First-principles data

With PBEsol on HSE06 geometries, we obtain for Zn on Si's site in zinc-blende SiGe in F-43m (an ordered alloy, charge 0, spin 1, about C3v symmetry, nucleus: Si with 4 Ge at 2.37 to 2.41 Å, 2.37 Å from the atom with the most spin, mean of 3 alike) (remark: probably depends on the cell's size) a net spin on the atom (in its Voronoi cell) of 0.013 electrons.
Calculations on a $\mathrm{Ta_{i}}$ center in ordered In$_{0.5}$Al$_{0.5}$P in P$\bar{4}$m2 with r²SCAN with HSE06 band edges (remark: a lower state may be missing; spin-orbit coupling matters here, and is left out; less sure for a partly filled d or f shell) yield a transition level above valence band (+2/+1) of 1.12 eV, a transition level below conduction band (+2/+1) of 1.15 eV, a transition level above valence band (+1/0) of 1.70 eV and a transition level below conduction band (+1/0) of 0.57 eV.